Calculated properties

[DFT-PBEsol] Rh5Co [No. 164]: net magnetic moment = 0.31 μB per atom
[DFT-r2SCAN] ilmenite (FeTiO3): net magnetic moment = 0.80 μB per atom
[DFT-HSE06] WNiSi, (001) film, about 10 Å thick (on the ordered crystal's own axes), with Co for the outermost W: net magnetic moment = 0.28 μB per atom
[DFT (LDA)] ordered Ta0.5Nb0.5Co2Al [No. 123]: net magnetic moment = 0.43 μB per atom
[DFT-HSE06] YMnPdSi2, (100) film, about 8 Å thick, with Cu for the outermost Mn: net magnetic moment = 0.37 μB per atom
[r²SCAN+rVV10] CaMnCl4 [No. 10], freestanding sheet, 1 ML: net magnetic moment = 0.83 μB per atom
[DFT-PBEsol] Fe3Co2Ga [No. 12]: net magnetic moment = 1.65 μB per atom
[DFT (LDA)] Pd5Ni2(100) surface [No. 139], 4.0 Å thick: net magnetic moment = 0.41 μB per atom
[AM05] TiNb2Mn3(110) surface [No. 123], 6.4 Å thick: net magnetic moment = 0.50 μB per atom
[WC] Ca2CoTeO6 [P21/c], (010) surface, 11.2 Å film: net magnetic moment = 0.40 μB per atom
[DFT-PBEsol] EuCo2P2(101) surface [No. 139], 10.6 Å thick: net magnetic moment = 1.39 μB per atom
[DFT-r2SCAN] Fe5Pt5Pd2, (100) film, about 12 Å thick (on the ordered crystal's own axes), with Co for the outermost Fe: net magnetic moment = 1.42 μB per atom
[DFT-HSE06] LaCmCl6 [No. 174]: net magnetic moment = 0.88 μB per atom
[HISS] BaMn2Ge2 [No. 139]: net magnetic moment = 1.59 μB per atom
[r²SCAN+rVV10] BaCoSi [No. 129]: net magnetic moment = 0.10 μB per atom
[DFT-PBEsol] HfFeGe(100) surface [No. 139], 3.7 Å thick: net magnetic moment = 0.14 μB per atom
[DFT-HSE06] AgNiO2, (001) film, about 7 Å thick (on the ordered crystal's own axes): net magnetic moment = 0.25 μB per atom
[rVV10] rock salt UAs(001) surface, 14.2 Å thick (remark: doubtful): net magnetic moment = 1.21 μB per atom
[DFT-HSE06] AuCu3-type UAl3 (remark: not the ground state): net magnetic moment = 0.72 μB per atom
[rev-vdW-DF2] PuOI [No. 129], freestanding sheet, 2-layer slab: net magnetic moment = 1.67 μB per atom
[AM05] Fe, thin film exposing the (0001) face, thickness ≈ 8 Å, Ni substituted for the outermost Fe: net magnetic moment = 1.48 μB per atom
[DFT-PBEsol] MnFe7(100) surface [No. 139], 9.9 Å thick: net magnetic moment = 2.10 μB per atom
[GAM] Fe3Co2 [No. 123]: net magnetic moment = 2.40 μB per atom
[DFT-PBEsol] TiNbVSn(110) surface [No. 216], 4.5 Å thick (remark: doubtful): net magnetic moment = 0.07 μB per atom
[DFT (LDA)] MnTe2 [No. 164], freestanding sheet, 1 ML: net magnetic moment = 0.77 μB per atom
[rVV10] NbV3Te8 [R-3m], sheet, 2 layers: net magnetic moment = 0.33 μB per atom
[r²SCAN+rVV10] WVO4 [No. 31]: net magnetic moment = 0.35 μB per atom
[DFT-PBEsol] Fe5Pt3PdNi(110) surface [No. 99], 3.8 Å thick: net magnetic moment = 1.79 μB per atom
[DFT-PBEsol] LiGdO2(100) surface [No. 62], 11.3 Å thick: net magnetic moment = 1.75 μB per atom
[DFT-r2SCAN] V3Mn2Al2(10-11) surface [No. 166], 3.5 Å thick (remark: doubtful): net magnetic moment = 0.99 μB per atom
[DFT-HSE06] NpIrSn [P-62m]: net magnetic moment = 1.06 μB per atom
[DFT (LDA)] U2Ni2Sn [P4/mbm], (100) surface, 10.0 Å film: net magnetic moment = 0.33 μB per atom